Computed values

CuTa2O6 (P-1), (001) surface, 11.9 Å film by rMS-RPBEl (remark: not the ground state) => magnetic moment 0.11 μB/atom
Fe$_{2}$Mn$_{3}$Ge$_{3}$ (#193) by r2SCAN => magnetic moment 1.71 μB/atom
AuYSi, thin film exposing the (001) face, about 12 Å thick (on the ordered crystal's own axes), with Nd for the outermost Y by PBEsol => magnetic moment 0.41 μB/atom
Mo2CrRuN4 (P-3m1), (10-10) surface, 9.7 Å film by r2SCAN => magnetic moment 0.29 μB/atom
NbTiO$_{4}$(100) (#51), 3.9 Å film by PBEsol => magnetic moment 0.17 μB/atom
CrFe2Pd8 (C2/m) by rMS-RPBEl (remark: not the ground state) => magnetic moment 1.08 μB/atom
Hf2VPt (P4/mmm), (110) surface, 9.2 Å film by PBEsol+SOC (remark: doubtful: the run may have ended in a false, metastable or unconverged electronic or spin state) => magnetic moment 0.00 μB/atom
Cr3Al4 (I4/mmm), (100) surface, 7.5 Å film by optB86b-vdW (remark: doubtful) => magnetic moment 0.53 μB/atom
NiCoFe$_{2}$Sn$_{4}$Zr$_{4}$ (#75) by mBEEF => magnetic moment 0.24 μB/atom
AlMnSi(100) (#129), 9.5 Å film by optB86b-vdW => magnetic moment 0.64 μB/atom
Ga$_{5}$CoRh$_{4}$ (#123) by r2SCAN => magnetic moment 0.11 μB/atom
TaCoAl2 (P4/mmm), (110) surface, 6.0 Å film by r2SCAN => magnetic moment 0.33 μB/atom
RuMnCaSi$_{2}$(100) (#119), 4.0 Å film by BEEF-vdW => magnetic moment 0.75 μB/atom
Ni$_{2}$CoRu(11$\bar{2}$0) (#166), 5.1 Å film by HSE06 => magnetic moment 1.35 μB/atom
Pd2Ni (I4/mmm), (001) surface, 21.8 Å film by WC => magnetic moment 0.49 μB/atom
MgFeIr2 (Fm-3m), (110) surface, 4.3 Å film by PBEsol+SOC => magnetic moment 0.62 μB/atom
Co$_{5}$Mn(110) (#123), 10.3 Å film by PBEsol (remark: doubtful) => magnetic moment 1.44 μB/atom
InIr$_{2}$U$_{2}$(100) (#127), 11.4 Å film by rVV10 => magnetic moment 0.72 μB/atom
Sc2MnCo3 (P-3m1) by BEEF-vdW => magnetic moment 0.76 μB/atom
MnZrSrBaO$_{6}$ (#216) by TASK (remark: not the ground state) => magnetic moment 0.30 μB/atom
MoMnIrSi (F-43m), (110) surface, 8.4 Å film by r2SCAN+rVV10 (remark: doubtful) => magnetic moment 0.51 μB/atom
K2VBr6, (111) film, about 12 Å thick (on the ordered crystal's own axes), with Cs for the outermost K by PBEsol => magnetic moment 0.11 μB/atom
Cu$_{2}$NiCo(11$\bar{2}$0) (#166), 7.4 Å film by TM => magnetic moment 0.52 μB/atom
MnCr$_{2}$, thin film exposing the (0001) face, about 12 Å thick ({111} on the underlying cubic axes), with Mo for the outermost Cr by PBEsol+SOC => magnetic moment 0.20 μB/atom